Simulation summary

Crystal	Case	Theory	Remark	Lower limit of log10 of the uptake rate on Mo(110) over that on TiO2 (550 °C)	Upper limit of log10 of the uptake rate on Mo(110) over that on TiO2 (550 °C)
clean Mo(110) vs. amorphous TiO2 with 4.1 OH/nm²	initial uptake of MoCl5 after the inhibitor butanal (100 Pa; a layer with a one-molecule gap in each cell wherever it stays), precursor pressure at the surface 10 Pa	transition-state theory on r2SCAN+rVV10 (no better than guessing on published processes)	this method missed its lab check on sticking probabilities; first steps on ideal surfaces, not a film's selectivity; one patch of a glass that a learned potential made; the limits are for a further step that takes 1 s or no time; this approach missed its lab check on selectivity; uptake on Mo(110) is rough; uptake on TiO2 is rough	-1.0	0.4